Calculated properties

- SrYCuSe₃ [Cmcm]: r²SCAN field gradient Vzz (Sr) -2.27 ×10²¹ V/m², field gradient's asymmetry (Sr) 0.92, quadrupole coupling size (Sr) 16.7 MHz, highest NQR line (Sr) 2.59 MHz, field gradient Vzz (Y) -0.74 ×10²¹ V/m², field gradient's asymmetry (Y) 0.57
- Tl2GaF5 [Cmcm]: r²SCAN theoretical least direct gap with spin-orbit coupling 4.36 eV
- YNbFe₂ [P4/mmm]: r²SCAN mean Bader charge (Y) 1.38 e, mean Bader charge (Nb) 0.68 e, mean Bader charge (Fe) -1.03 e
- Ag₂Nb₄O₁₁ [Cc]: r2SCAN shifted to the HSE06 gap refractive index at 589 nm (at 6° from a) 2.36, refractive index at 589 nm (along b) 2.43, refractive index at 589 nm (nearly perpendicular to the ab plane) 2.51
- BaMgIn2Sn [Imm2]: r²SCAN states at the Fermi level 0.26 per eV per atom
- PbTh(AsO₄)₂ [C2/m]: HSE06 theoretical least direct gap 5.61 eV, theoretical band gap with spin-orbit coupling 5.10 eV, theoretical least direct gap with spin-orbit coupling 5.16 eV
- BaYGaS₄ [P2₁/m]: r2SCAN+rVV10 distance to the next valence band 0.31 eV
- Ag3IBr2 [Imm2]: r2SCAN+rVV10 mean Bader basin volume (Ag) 25.0 Å³, mean Bader basin volume (I) 43.0 Å³, mean Bader basin volume (Br) 34.4 Å³
- SrCa₂ZnSe₄ [Cmcm]: r2SCAN+rVV10 volume 25.9 Å³ per atom
- HfSi₂O₆ [C2/c]: r²SCAN electrons per atom (filled shells, Hf 5d) 1.7, band centre from the valence band top (filled shells, Hf 5d) -3.24 eV, electrons per atom (filled shells, Si 3p) 0.9, band centre from the valence band top (filled shells, Si 3p) -4.23 eV, electrons per atom (filled shells, O 2p) 5.1, band centre from the valence band top (filled shells, O 2p) -2.43 eV
- PtIr₂Te₆ [C2/m]: r2SCAN+rVV10 nearest neighbours (Ir–Te) 2.61 Å, nearest neighbours (Pt–Te) 2.69 Å
- Sr₂Ag₃ [Cmcm]: r²SCAN resistivity times mean free path along worst axis 27.1 ×10⁻¹⁶ Ω m²